Task: estimate the HSE12s+SOC result for a BaScAu(100) slab in P4/nmm (film 14.5 angstroms in thickness) (remark: doubtful: it includes the strain energy of another functional's geometry).
Answer: surface energy 0.7 J/m2